MoSi<sub>2</sub> (space group I4/mmm), C11b structure, in shear on (001) along [110], other stresses relaxed
functional: DFT-PBEsol
Cauchy shear stress at 21% shear strain: 34.1 GPa
Cauchy shear stress at 24.5% shear strain: 35.3 GPa
Cauchy shear stress at 28% shear strain: 34.5 GPa

Ta (space group Im-3m), in shear on (123) along [11-1], other stresses relaxed
functional: DFT-r2SCAN
Cauchy shear stress at 24.5% shear strain: 9.40 GPa
Cauchy shear stress at 24.9% shear strain: 9.21 GPa
Cauchy shear stress at 25.4% shear strain: 9.00 GPa
Cauchy shear stress at 26.2% shear strain: 8.13 GPa

GaN (space group P6<sub>3</sub>mc), ordered In-for-Ga substitution (1 per 6 Ga sites), wurtzite structure, neutral Ga5InN6 cell of symmetry P31m, in shear on (10-10) along [-12-10], other stresses relaxed
functional: DFT-r2SCAN
Cauchy shear stress at 21% shear strain: 16.4 GPa
Cauchy shear stress at 24.5% shear strain: 17.5 GPa
Cauchy shear stress at 28% shear strain: 17.7 GPa
Cauchy shear stress at 31.5% shear strain: 17.2 GPa

Si (space group Fd-3m), ordered In-for-Si substitution (1 per 16 Si sites), neutral Si15In cell of symmetry F-43m, in shear on (111) along [11-2], other stresses relaxed
functional: DFT-r2SCAN
Cauchy shear stress at 42% shear strain: 7.15 GPa

NbLiO<sub>3</sub> (space group R3c), LiNbO3-type structure, in shear on (0001) along [-1100], other stresses relaxed
functional: RPBE
remark: the structure may change to another form before the highest stress
Cauchy shear stress at 14% shear strain: 4.65 GPa
Cauchy shear stress at 15.8% shear strain: 4.67 GPa
Cauchy shear stress at 17.5% shear strain: 4.85 GPa
Cauchy shear stress at 21% shear strain: 5.07 GPa
Cauchy shear stress at 22.8% shear strain: 4.92 GPa
Cauchy shear stress at 24.5% shear strain: 1.77 GPa

Ir (space group Fm-3m), in shear on (110) along [1-10], other stresses relaxed
functional: DFT-PBEsol
Cauchy shear stress at 1.4% shear strain: 2.72 GPa
Cauchy shear stress at 3.5% shear strain: 6.81 GPa
Cauchy shear stress at 7% shear strain: 13.4 GPa
Cauchy shear stress at 10.5% shear strain: 19.4 GPa

TaN (space group P-6m2), WC-type structure, under a constant hydrostatic pressure of 4 GPa, in shear on (0001) along [1-100], other stresses relaxed, stress and strain counted from the hydrostatic state
functional: DFT-r2SCAN
Cauchy shear stress at 17.5% shear strain: 30.0 GPa
Cauchy shear stress at 19.2% shear strain: 29.0 GPa
Cauchy shear stress at 21% shear strain: 27.4 GPa

CoSi2 (space group Fm-3m), fluorite-type structure, under a constant hydrostatic pressure of 8 GPa, in shear on (001) along [110], other stresses relaxed, stress and strain counted from the hydrostatic state
functional: DFT-r2SCAN
remark: past the first instability in r2SCAN
Cauchy shear stress at 14% shear strain: 12.4 GPa
Cauchy shear stress at 15.8% shear strain: 12.6 GPa
Cauchy shear stress at 16.6% shear strain: 12.7 GPa
Cauchy shear stress at 17.5% shear strain: 13.5 GPa
Cauchy shear stress at 21% shear strain: 18.0 GPa
Cauchy shear stress at 24.5% shear strain: 22.3 GPa

Ge (space group Fd-3m), in shear on (001) along [100], other stresses relaxed
functional: DFT-PBEsol
Cauchy shear stress at 21% shear strain: 8.45 GPa
Cauchy shear stress at 22.8% shear strain: 8.34 GPa
Cauchy shear stress at 24.5% shear strain: 8.07 GPa

AlN (space group P6<sub>3</sub>mc), wurtzite structure, in shear on (11-20) along [0001], other stresses relaxed
functional: RPBE
Cauchy shear stress at 21% shear strain: 21.3 GPa
Cauchy shear stress at 24.5% shear strain: 23.8 GPa

Rh (space group Fm-3m), under a constant hydrostatic tension of 2 GPa, in shear on (111) along [11-2], other stresses relaxed, stress and strain counted from the hydrostatic state
functional: DFT-PBEsol
Cauchy shear stress at 15.6% shear strain: 13.5 GPa
Cauchy shear stress at 17.5% shear strain: 13.3 GPa
Cauchy shear stress at 21% shear strain: 11.4 GPa

TiBaO<sub>3</sub> (space group P4mm), tetragonal perovskite structure, in shear on (010) along [001], other stresses relaxed
functional: DFT-PBEsol
remark: in r2SCAN the structure is unstable, or nearly so, even before it's strained
Cauchy shear stress at 1.4% shear strain: 1.10 GPa
Cauchy shear stress at 1.92% shear strain: 1.65 GPa
Cauchy shear stress at 2.4% shear strain: 2.21 GPa
Cauchy shear stress at 3.5% shear strain: 3.28 GPa
Cauchy shear stress at 7% shear strain: 6.58 GPa
Cauchy shear stress at 10.5% shear strain: 9.15 GPa

GaAs (space group F-43m), in shear on (111) along [11-2], other stresses relaxed
functional: RPBE
Cauchy shear stress at 21% shear strain: 4.64 GPa
Cauchy shear stress at 24.5% shear strain: 4.98 GPa
Cauchy shear stress at 28% shear strain: 5.20 GPa
Cauchy shear stress at 31.5% shear strain: 5.26 GPa
Cauchy shear stress at 35% shear strain: 5.23 GPa
Cauchy shear stress at 38.5% shear strain: 5.16 GPa

InP (space group F-43m), under a constant hydrostatic tension of 2 GPa, in shear on (111) along [11-2], other stresses relaxed, stress and strain counted from the hydrostatic state
functional: DFT-r2SCAN
Cauchy shear stress at 42% shear strain: 5.17 GPa
Cauchy shear stress at 45.5% shear strain: 5.15 GPa
Cauchy shear stress at 49% shear strain: 5.00 GPa

AlRu (space group Pm-3m), under a constant hydrostatic pressure of 4 GPa, in shear on (110) along [001], other stresses relaxed, stress and strain counted from the hydrostatic state
functional: RPBE
remark: past the first instability in r2SCAN
Cauchy shear stress at 21% shear strain: 17.4 GPa
Cauchy shear stress at 22.7% shear strain: 17.5 GPa
Cauchy shear stress at 24.5% shear strain: 17.4 GPa
Cauchy shear stress at 28% shear strain: 16.9 GPa

W (space group Im-3m), in shear on (112) along [11-1], other stresses relaxed
functional: DFT-PBEsol
Cauchy shear stress at 21% shear strain: 22.2 GPa
Cauchy shear stress at 24.5% shear strain: 23.9 GPa
Cauchy shear stress at 28% shear strain: 25.3 GPa